Computed values

RPBE predicts that diffusion of the pair of substitutional Fe and a vacancy on Ti sites along the Σ13 (510)[001] symmetric tilt grain boundary in rock-salt TiN (remark: not checked against measurements) has an E_segr vs the same defect in bulk TiN (<0 = bound) of -0.93 eV.